Within PBEsol+D3(BJ), AlGaAu2Ca [I-4m2] is found to have an average volume per atom of 19.3 Å³ per atom.